Task: estimate the RPBE//rev-vdW-DF2 result for SiF2CH3* → CH3* + SiF2* on Ru(0001) (remark: not checked against measurements).
Answer: surface reaction energy ΔE, each adsorbate in its own cell -0.14 eV

Task: estimate the optB88-vdW//rev-vdW-DF2 result for the reaction cyclo[C(CHCH3)CHCHCHCHCH]* + O* → cyclo[C(CHCH2)CHCHCHCHCH]* + OH* on Mo(321) (remark: not checked against measurements).
Answer: surface reaction energy ΔE, each adsorbate in its own cell 0.35 eV

Task: estimate the r2SCAN+rVV10//rev-vdW-DF2 result for the reaction cyclo[CCCH2CHCHCCH2CH]* + O* → cyclo[CCCH2CHCHCCHCH]* + OH* on Rh(111) (remark: not checked against measurements; the slab's lower magnetic state isn't used).
Answer: surface reaction energy ΔE, each adsorbate in its own cell -0.08 eV

Task: estimate the optB88-vdW//r2SCAN+rVV10 result for the reaction O-H* + SiMe2Cl2 → O-SiMe2Cl* + HCl (SiMe2Cl2 = dichlorodimethylsilane) on amorphous SiO2 with 4.1 OH per nm² (1.45 nm² cell) (remark: not checked against measurements; one patch of a glass that a learned potential made; the reference surface relaxed to a lower form; the slab has a lower form).
Answer: adsorbed-product state energy with respect to the isolated reactants -0.81 eV, reaction energy to the fully separated products, referenced to the separated reactants -0.49 eV and product desorption energy 0.31 eV

Q: What does r2SCAN+rVV10//rev-vdW-DF2 give for the reaction cyclo[CH2CH2CH2CHCHCH]* → chd* + H* on Mo/N-terminated β-Mo2N(001) (chd: 1,3-cyclohexadiene) (remark: not checked against measurements)?
A: The surface reaction energy ΔE, each adsorbate in its own cell is -0.25 eV.

Q: What does rev-vdW-DF2 give for *C2H6 → *C2H5 + *H on the N/Ti-terminated TiN(100) facet (remark: not checked against measurements)?
A: The surface reaction energy ΔE, each adsorbate in its own cell is 1.06 eV.

Task: estimate the RPBE//rev-vdW-DF2 result for cyclo[C(CHCH2)CHCHCHCH](ads) + O(ads) → cyclo[C(CHCH)CHCHCHCH](ads) + OH(ads) on Ir(111) (remark: not checked against measurements).
Answer: surface reaction energy ΔE, each adsorbate in its own cell 0.32 eV

Task: estimate the rev-vdW-DF2//r2SCAN+rVV10 result for the etch step (*Si)SiF3 + F(g) → *Si• + SiF4(g) (F• breaking the last Si-Si back bond; once the site has reacted with 2 HF) on Si(110) with one H on each top Si atom (1.25 nm² surface cell) (remark: not checked against measurements).
Answer: energy of the separated products relative to the separated reactants -5.39 eV, reaction energy with products still adsorbed, relative to the separated reactants -5.59 eV and desorption energy (E_des) of the gas-phase product 0.20 eV

Task: estimate the optB88-vdW//r2SCAN+rVV10 result for the reaction MoF6 → MoF5* + F* on bare copper(100) (1.01 nm² supercell) (remark: not checked against measurements).
Answer: adsorbed-product state energy with respect to the isolated reactants -0.56 eV